Computed values

Compound & Symmetry & System & Functional & Remark & Result \\
\hline
osmium & P63/mmc & Mn substituting for Os at the I2 intrinsic stacking fault on (0001) & PBEsol on r²SCAN geometries & not checked against measurements; this method finds another magnetic state & E_seg at the site nearest the fault plane, negative for binding 0.084 eV \\
substitutional Zr at the Si site 2.1 Å below the Sc-terminated ScSi(010) surface & - & axes labelled so that c < a < b, relaxed Zr sits off its lattice site & r²SCAN+rVV10 on rescaled rev-vdW-DF2 geometries & the same calculation in rev-vdW-DF2 missed its lab check on pure metals; a host atom moved far off its site; reference state: run without spin, though it may be magnetic & segregation energy ΔE_seg referenced to a like site 5.4 Å beneath the surface (negative values favour this site) -0.82 eV \\
CoSi(100) slab with one Rh atom substituted at the Si site 3.0 Å below its Co/Si-terminated surface & - & - & r²SCAN+rVV10 on rescaled rev-vdW-DF2 geometries & the same calculation in rev-vdW-DF2 missed its lab check on pure metals; the slab may have a lower magnetic state & segregation energy ΔE_seg referenced to a like site 4.4 Å beneath the surface (negative values favour this site) -0.07 eV \\
substitutional Sn at a top-layer Al site of the Al-terminated NiAl(100) surface & - & - & RPBE on rescaled rev-vdW-DF2 geometries & the same calculation in rev-vdW-DF2 missed its lab check on pure metals & segregation energy ΔE_seg referenced to a like site 5.7 Å beneath the surface (negative values favour this site) -1.95 eV \\
titanium & P63/mmc & substitutional Hf on the Ti site at the maximum of the generalized stacking fault energy (GSFE) curve for 1/3[-12-10] slip on the (10-10) plane & RPBE on r²SCAN geometries & not checked against measurements & E_seg at the site nearest the fault plane, negative for binding -0.184 eV \\
substitutional Zr at the Ir site 0.8 Å below the Si-terminated IrSi(011) surface & - & unit cell with b < a < c & RPBE on rescaled rev-vdW-DF2 geometries & the same calculation in rev-vdW-DF2 missed its lab check on pure metals; reference state: a whole plane shifted sideways, so it may depend on the slab's size & segregation energy ΔE_seg referenced to a like site 3.5 Å beneath the surface (negative values favour this site) 0.04 eV \\
TiN & Fm-3m & V on Ti's site at the coherent twin boundary through the cations on (111) & PBEsol on r²SCAN geometries & not checked against measurements; this method finds another magnetic state & E_seg at the site nearest the fault plane, negative for binding -0.119 eV; segregation energy to the near-fault site favored by r2SCAN, though not by this method, with negative values indicating binding 0.064 eV \\
silicon carbide & P63mc & Na occupying an interstitial site at a (3,1)-type single Shockley fault lying in the (0001) plane, 4H, Zhdanov sequence towards the Si face, q = +1 & HSE06 on r²SCAN geometries (VASP) & not checked against measurements; uncertain by about 0.005 eV from the potential step across the fault & ΔE_seg, lowest-energy site close to the fault middle, measured from the energetically favoured side of the polar fault, negative when bound 0.007 eV \\